We ran HSE06 on Si on B's site in h-BN in P63/mmc (net spin 0 μB at charge +1 and 1 μB at charge 0) (remark: one vibration describes it poorly; from an extrapolated curve; such values missed their lab check) and found that its Huang Rhys factor (charge 0, from the geometry of charge +1) is 84.
We ran HISS on a nearest-neighbor v_{O}–C_{O} pair in beta-gallium oxide in C2/m (on the O site with 4 Ga neighbours at a mean 2.01 Å and the O site with 3 Ga neighbours at a mean 1.87 Å, net spin 0 μB at charge +2 and 1 μB at charge +1, in a metastable form at charge +1) (remark: one charge is never the lowest (negative U); one vibration describes it poorly; such values missed their lab check) and found that its Huang Rhys factor (charge +2, from the geometry of charge +1) is 66, its effective phonon energy (charge +2, along the +2/+1 configuration coordinate) is 35 meV and its effective phonon energy (charge +1, along the +2/+1 configuration coordinate) is 23 meV.
We ran r²SCAN on C_{Al} in w-aluminum nitride (net spin 1 μB at charge -2 and 0 μB at charge -3, in a metastable form at charge -3) (remark: it has rearranged away from the named sites; one charge is never the lowest (negative U); one vibration describes it poorly; such values missed their lab check) and found that its Huang Rhys factor (charge -2, from the geometry of charge -3) is 18, its effective phonon energy (charge -2, along the -2/-3 configuration coordinate) is 66 meV, its Huang Rhys factor (charge -3, from the geometry of charge -2) is 34, its effective phonon energy (charge -3, along the -2/-3 configuration coordinate) is 49 meV and its emission width at 0 K (hole capture at charge -3) is 0.43 eV.
We ran r²SCAN on Cu on La's site in hexagonal La2O3 in P-3m1 (net spin 1 μB at charge -1 and 0 μB at charge -2) (remark: it has rearranged away from the named sites; one vibration describes it poorly; such values missed their lab check) and found that its Huang Rhys factor (charge -1, from the geometry of charge -2) is 50, its effective phonon energy (charge -1, along the -1/-2 configuration coordinate) is 25 meV, its Huang Rhys factor (charge -2, from the geometry of charge -1) is 74, its effective phonon energy (charge -2, along the -1/-2 configuration coordinate) is 22 meV and its emission width at 0 K (electron capture at charge -1) is 0.44 eV.